We ran the study of a defect in HSE06 (on r2SCAN+rVV10's structures) on substitutional Se on the As site in YSiAs2F13 [P1] and found that its dopant donor level below the CBM (HSE06) is 4.07 eV, its HSE06 acceptor ionisation energy of the defect, measured from the top of the valence band is 3.68 eV and its HSE06-calculated depth ΔE of the deepest defect level from the closer of E_c and E_v is 3.35 eV.